First-principles data

The (100) surface of RuGa3 (P42/mnm) (16.0 Å film) was studied in DFT (LDA), where its surface energy equals 2.20 J/m².

A (10-10) slab of indium(III) nitride (12.4 Å thick) was studied in RPBE (remark: doubtful: it includes the strain energy of another functional's geometry), where its surface energy equals 1.07 J/m².

A (010) slab of CdNiPt2 (#12) (6.9 Å thick) was studied in DFT-r2SCAN (remark: doubtful: it includes the strain energy of another functional's geometry), where its surface energy equals 1.70 J/m².

A (100) slab of SnGeO4 (#113) (4.7 Å thick) was studied in rigid-ion Morse (force field), where its surface energy equals 1.91 J/m².

Within DFT-PBEsol, a (11-20) slab of GaInAsP (#156) (6.2 Å thick) (remark: doubtful: it includes the strain energy of another functional's geometry) is found to have a surface energy of 0.67 J/m².

A (100) slab of Mo2AsP (#31) (5.0 Å thick) was studied in DFT (LDA) (remark: doubtful: it includes the strain energy of another functional's geometry), where its surface energy equals 2.11 J/m².

A (11-20) slab of BeZrSi (#194) (5.6 Å thick) was studied in PET-OMat-S (machine-learned potential), where its surface energy equals 2.16 J/m².

Within DFT-PBE, a (010) slab of MnP-type palladium monosilicide (#62) (6.9 Å thick) is found to have a surface energy of 1.32 J/m².

In the lab, Ni (Fm-3m) shows a mean surface energy of 2.28 J/m² (crystal-vapor). Within ADP (force field), the (0001) surface of hcp Ni (P63/mmc) (6.1 Å film) is found to have a surface energy of 1.92 J/m².

Within DFT-PBE, a (100) slab of ε-SnAg3 (#59) (7.3 Å thick) is found to have a surface energy of 0.59 J/m².

Within DFT-PBEsol, a (110) slab of hafnium orthosilicate (#141) (4.7 Å thick) is found to have a surface energy of 1.39 J/m².

Within DFT-r2SCAN, a (100) slab of RhLaGe3 (#107) (4.4 Å thick) is found to have a surface energy of 1.07 J/m².